HISS gives a niobium atom occupying an aluminum lattice site (Nb_Al) in corundum (alumina) (net spin 2 μB at charge 0 and 3 μB at charge -1) (remark: such values missed their lab check) a full width at half maximum of the emission band at 0 K for electron capture at charge 0 of 0.74 eV and a luminescence band width at 0 K for capture of a hole by the defect with charge -1 of 0.76 eV.
DD-RSH-CAM predicts that an interstitial tungsten atom (W_i) in tellurobismuthite (bismuth telluride) (remark: a lower state may be missing; spin-orbit coupling matters here, and is left out; less sure for a partly filled d or f shell; this method missed its lab check) has an ε(3+/2+) − Ev of 0.66 eV and an Ec − ε(3+/2+) of 0.04 eV.
DD-RSH-CAM predicts that a hydrogen atom occupying a sulfur lattice site (H_S) in galena (lead sulfide) (Fm-3m) (remark: a further charge may be stable; this method missed its lab check) has a maximum stable charge state of 1 e and a lowest stable defect charge state of 0.00 e.
RPBE on rescaled r2SCAN geometries predicts that a free-standing 0.67 nm thick (100) film of NbP (I41md) (4 atomic layers, with 2.6 N atoms/nm² adsorbed in an ordered layer on the top face, 300 K, current along [001]) (remark: not checked against measurements; functionals differ widely on its moments) has a width-normalised ballistic conductance for a chemical potential shift of -0.2 eV of 1.00 G₀/nm, a width-normalised ballistic conductance for a chemical potential shift of -0.1 eV of 1.45 G₀/nm, a width-normalised ballistic conductance for a chemical potential shift of +0.1 eV of 2.20 G₀/nm and a width-normalised ballistic conductance for a chemical potential shift of +0.2 eV of 1.98 G₀/nm.
r2SCAN on HSE06 geometries predicts that an oxygen atom occupying a phosphorus lattice site adjacent to a silicon atom occupying a gallium lattice site (O_P–Si_Ga) in zinc blende gallium phosphide (F-43m) (charge +1, spin 1/2, about Cs symmetry, nucleus: Ga with 4 P at 2.36 to 2.37 Å, 3.78 Å from the atom with the most spin, mean of 2 alike) (remark: this charge is never the stable one) has an integrated spin magnetization in the atom's Voronoi volume of 0.015 electrons.
rev-vdW-DF2 gives the reaction Pt(CH2CHCH2)2* → Pt(CH2CHCH2)(CH2CHCH)* + H* on Si-terminated PtSi(011) (axes b < a < c) precovered with 3.8 CH3 per nm² (1.58 nm² cell) (remark: this method missed its lab check on clean surfaces' barriers; the barrier may be too high, as the path starts above the reactants' lowest state; the layer rearranges into a higher form than its reference, and a lower one may exist; the barrier may be too low, as DFT didn't follow the whole path) a saddle-point energy with respect to the gaseous reactant of -0.92 eV and a coverage-induced shift of the transition-state energy from its clean-surface value, both relative to the gas phase of 1.99 eV.
PBEsol on HSE06 geometries predicts that a germanium atom occupying a silicon lattice site adjacent to a tin atom occupying a silicon lattice site (Ge_Si–Sn_Si) in α-quartz silica (P3221) (charge -1, spin 1/2, about C1 symmetry, nucleus: Si with 4 O at 1.58 to 1.63 Å, 3.34 Å from the atom with the most spin) (remark: a lower, rearranged state exists; the isotropic part lacks core polarization) has a ²⁹Si Fermi contact term of -16.5 MHz and a silicon-29 dipolar hyperfine coupling constant (A∥ − A_iso)/2 of -0.83 MHz.
ωB97M-V/C-PCM//B3LYP-D4 gives the aqueous cleavage of the Si-N bond of SiF3-NHBH2 (a cluster model of SiBN) by water (helped by H3PO4) (3 further explicit waters, etchant at 1 mol/L, associative path) (remark: this method missed its lab check; ωB97M-V's Si-N barriers are far below those from measured etch rates) a Δ‡G at 25 °C (greatest increase from the reactants or any preceding local minimum) of 79.5 kJ/mol and a decadic logarithm of the Eyring–Polanyi rate per bond in s⁻¹ at 25 °C with etchant at 1 mol dm⁻³ of -1.1.
PBEsol ΔSCF on r2SCAN+rVV10 geometries gives an O atom (bonded to C; 2.9 Å above the adsorbate-free surface's top heavy atom; one of 2 alike) of intact adsorbed W(CO)6 on bare m-ZrO2(-111) surface (coverage 0.75 per nm²) (remark: its lab check passed, but had no case like this) an O 1s core-level binding energy (CLBE, from the surface's pre-adsorption vacuum level, aligned to one measured peak) of 538.08 eV and a binding energy offset of the oxygen 1s photoemission peak from the substrate's own peak of 2.74 eV.
r2SCAN predicts that a Ga atom (bonded to 4 O; 3.58 Å from the defect) at interstitial H (charge -1; as H on metal; nearest metals Ga at 1.7 Å, Ga at 1.9 Å, In at 3.3 Å, Ga at 3.4 Å and Ga at 3.4 Å) in a-In-Ga-O (cation ratio In:Ga = 1:2) (remark: such values missed their lab check; a learned potential made the glass; usually not the lowest form at this charge) has a nuclear quadrupole coupling constant C_Q of ⁷¹Ga of 14.1 MHz and a quadrupolar asymmetry of 0.42.
HSE06 on r2SCAN geometries gives 3C-SiC:Ti (F-43m, [Ti] = 3.0×10²¹ cm⁻³, 6.25% of C sites) (periodic array of neutral dopants, at the undoped r2SCAN lattice, site symmetry 3m, no spin-orbit coupling) (remark: not checked against measurements; the valence band edge is ill-defined) a calculated Ē_IB − E_VBM of the lowest in-gap impurity band of 1.13 eV, a calculated EIB,bottom − EV for the lowest impurity band in the gap of 0.91 eV, a calculated top of the lowest impurity band in the band gap, measured from the valence band maximum of 1.42 eV, a lowest gap impurity band occupation of 100 %, a PDOS weight on Ti of the lowest in-gap impurity state of 45 % and a titanium-neighbour weight of the lowest impurity band in the gap of 23 %.
PBEsol ΔSCF on r2SCAN+rVV10 geometries predicts that a surface Si atom (bonded to 4 Si, and to Ru of the adsorbate; 1.9 Å below the adsorbate-free surface's top heavy atom) beside reacted RuO4 (split into HO3Ru (with H from the slab, on Si) and O (on Si)) on hydrogen-passivated Si(110) surface with one H per outermost Si atom (coverage 0.80 per nm²) (remark: its lab check passed, but had no case like this; other products may be lower) has a Si 2p3/2 core-level binding energy (CLBE, from the surface's pre-adsorption vacuum level, aligned to one measured peak) of 104.21 eV and a binding energy offset of the silicon 2p3/2 photoemission peak from the substrate's own peak of 0.18 eV.
HSE06 gives a substitutional beryllium atom adjacent to a carbon self-interstitial (Be_C–C_i) in diamond (carbon) (charge -1, spin 1/2, about C1 symmetry, nucleus: C with 2 C at 1.25 to 1.34 Å and 1 Be at 1.59 Å, part of the defect and with the most spin) (remark: this charge is never the stable one) a ¹³C hyperfine A-tensor eigenvalue closest to zero of 66.0 MHz, a ¹³C hyperfine principal value A2 (intermediate in magnitude) of 81.0 MHz, a ¹³C hyperfine tensor eigenvalue with the largest absolute value of 290 MHz and a core-polarization correction to the ¹³C Fermi-contact hyperfine coupling of -90.1 MHz.
PBEsol gives the band of the antisymmetric Si-C stretch of CH3 bonded to Mo and Si (one mode per cell) at the reacting site before the step Cl* + SiMe3* → SiMe3Cl (earlier: SiMe3Cl dissociates at its bond to Cl) on bare Mo(110) (1.1 nm² cell) (remark: not checked against measurements) an infrared intensity I⊥ (per cell, field perpendicular to the surface plane) of 0.0 km/mol.
LAK on r2SCAN geometries gives 3C-SiC:Zn (F-43m, [Zn] = 1.5×10²¹ cm⁻³, 3.12% of C sites) (periodic array of neutral dopants, at the undoped r2SCAN lattice, no spin-orbit coupling) (remark: not checked against measurements; the valence band edge is ill-defined) a calculated lowest minority-spin in-gap impurity band centre, E − E_VBM of 1.79 eV, a calculated E_min(IB, minority spin) − E_VBM for the lowest in-gap impurity band of 1.67 eV, a calculated EIB,top − E_VBM for the lowest minority-spin in-gap impurity band of 2.07 eV, an occupancy f of the lowest minority-spin impurity band (IB) in the gap of 89 %, a Zn contribution to the lowest impurity band within the band gap, minority-spin channel of 28 % and a share of the lowest minority-spin intragap impurity band carried by the host atoms adjacent to the Zn dopant of 32 %.
r2SCAN+rVV10//rev-vdW-DF2 predicts that N2O adsorbed on Ir(111) precovered with 7.8 CO per nm² (1.03 nm² cell) (remark: the same calculation in rev-vdW-DF2 missed its lab check on clean surfaces; the layer rearranges into a higher form than its reference, and a lower one may exist) has an E_ads (negative if bound) of -0.42 eV and a weakening of adsorption relative to the clean surface (positive if weaker) of 0.32 eV.
r2SCAN+rVV10 gives Co_5/TiO2(110) (rutile, clean surface) (lowest form found, unreacted with the surface) (remark: this method missed its lab check; depends on the slab's thickness; the reference is hcp Co, though this method puts fcc lower) an energy per atom relative to the bulk metal of 1.55 eV.
r2SCAN predicts that diffusion of interstitial argon in titanium (P63/mmc) (remark: not checked against measurements) has an energy barrier to diffusion parallel to the (001) plane uncorrected for zero-point vibrations of 0.93 eV and a ZPE-corrected diffusion barrier in the (001) plane of 0.91 eV.
harmonic transition-state theory on rev-vdW-DF2 gives the reaction SiH3N(CH3)2* → N(CH3)2* + SiH3* on Si-terminated MnP-type RhSi(011) (axes b < a < c) precovered with 10.1 F per nm² (1.58 nm² cell) (remark: this method missed its lab check on clean surfaces' barriers; the layer has a lower arrangement that the search missed; the barrier may be far too high, as the path may not begin at the reactant's lowest pose; the surface itself rearranges; counts from the reactant's rearranged layer; the top may be too high, as its layer is in a higher form than the reactant's; may include a further rebuilding of the surface; any barrier to entering the layer is left out; only an estimate, as no saddle converged; may be too fast, as any rise to the separated fragments isn't counted; further bonds break past the saddle) a log10(reaction probability per collision from the gas) at 300 °C, site blocking by the layer ignored of -0.6.
LAK on r2SCAN geometries gives an O atom (neighbours Zn at 2.00 Å (which has 4 O), Zn at 2.02 Å (4 O), In at 2.20 Å (5 O), Zn at 2.20 Å (5 O); 3.04 Å from the defect) at an O vacancy holding one H (charge 0; as H on metal; the missing O was bonded to 1 In and 3 Zn; nearest metals Zn at 1.6 Å, In at 2.1 Å, Zn at 2.1 Å, Zn at 2.1 Å and Zn at 3.1 Å) in a-In-Zn-O (cation ratio In:Zn = 1:3) (remark: a learned potential made the glass; it may ionize in a larger cell; this form is never the stable one in HSE06) a s contribution to the local spin moment in the PAW sphere of 0.006 electrons and a np↑ − np↓ within the atomic PAW sphere of 0.063 electrons.
r2SCAN+rVV10 on rev-vdW-DF2 geometries predicts that an ordered monolayer of the thiol C12H26S (R-SH → RS* + ½ H2, R = dodecyl) on bare WC(0001), ending in W (3.9 molecules per nm², 2 per cell) (remark: not checked against measurements) has a monolayer formation energy per molecule from the uncoated substrate and the vapor (negative values favorable) of -3.67 eV and a bare-surface work function Φ0 of 5.15 eV.
r2SCAN gives a near-interface V_Ga for SiO2 on polar-face GaN (3.9 Å into the GaN from interface 2, the N face, (000-1), of GaN against SiO2, at a site bonded to 4 N) (remark: one site in one model; the same calculation in HSE06 missed its lab check) a 0/-1 trap level above the GaN valence band edge of 0.87 eV and a -1/-2 trap level above the GaN valence band edge of 1.28 eV.
ωB97M-V//ωB97X-D3(BJ) gives the reactant complex of the gas-phase oxidative addition Ru(Me-amd)2(CO) + SiH2Cl2 → RuH(Me-amd)2(SiHCl2)(CO) (singlet; Me-amd: N,N'-dimethylacetamidinate) (remark: not checked against measurements) an enthalpy minus the summed enthalpies of the isolated reactants, all at 298 K of -89.1 kJ/mol.
LAK + Landauer transport gives Sn substituting for Ni at the Σ3 (111)[1-10] symmetric tilt grain boundary in CsCl-type NiAl (7.04 solute atoms per nm²) (remark: the same calculation in r2SCAN missed its lab check on pure metals' clean boundaries; the solute changed the boundary's structure; may not be converged) a ΔRA relative to the clean boundary of 0.482 fΩ m², a specific resistance of 1.20 fΩ m², a R̄ of 56.4 % and a Landauer conductance per unit area of 0.4701 ×10¹⁵ S/m².